At the SG4 level, ScY2AlO6 (space group C2/m) shows a directional harmonic mean hole mass ⟨1/mh*⟩⁻¹ of 1.037 mₑ.
At the GGA-PBEsol level, Br₆GeNa₂Sn (space group R3, No. 146) shows a directional harmonic mean hole mass ⟨1/mh*⟩⁻¹ of 0.335 mₑ, a Voigt–Reuss–Hill shear modulus of 5.29 GPa, a Hill-averaged Young's modulus of 14.17 GPa, an elastic tensor component C11 of 18.83 GPa and an elastic tensor component C12 of 11.45 GPa.
According to WC, Al₂RuTi (space group F-43m, No. 216) has a directional harmonic mean hole mass ⟨1/mh*⟩⁻¹ of 0.610 mₑ.
At the AM05 level, Bi₂F₈KRb (space group C2/m, No. 12) (remark: doubtful) shows a directional harmonic mean hole mass ⟨1/mh*⟩⁻¹ of 3.703 mₑ.